otherwise H-covered Si(110), band of the Ge-H stretch of GeH bonded to Ge and two Si (one mode per cell) at the reacting site after the step SiH2Cl2(g) → SiHCl2* + H* (at two bonded surface atoms (bare Ge and bare Ge)), 1.3 nm² cell | DFT (PBEsol) (remark: not checked against measurements; the product may have lower forms) | surface-normal component of the infrared intensity per cell 7.1 km/mol
amorphous SiO2 with 4.1 OH per nm², band of the rock of CH3 bonded to C (mixed with the rock of CH3 bonded to N; the 2nd highest in wavenumber of 4 such; 4 modes per cell) at the reacting site after the step O-H* + Hf(NEtMe)4 → O-Hf(NEtMe)3* + HNEtMe, 1.5 nm² cell | r2SCAN+rVV10 (remark: not checked against measurements; one small patch, and a learned potential made the glass; the product may have lower forms) | surface-normal component of the infrared intensity per cell 61 km/mol